DFT results

At the GGA-PBE level, a (001)-oriented film of nickel monosilicide (NiSi) (ca. 8 Å thick, outermost silicon exchanged for aluminum) shows a mean nearest-neighbor separation of 2.284 Å, a separation of the outermost nuclei along the surface normal of 7.151 Å and a minimum distance d$_{min}$ from a substitution site to any atom in the rest of the slab of 2.331 Å.

According to MACE-MPA-0 (machine-learned potential), Sb substituting for Cd (site 2 of 4) in Mg2Cd4Se3Te3 (P3m1) (1 in 12) has a ΔE$_{sub}$ of 1.9 eV.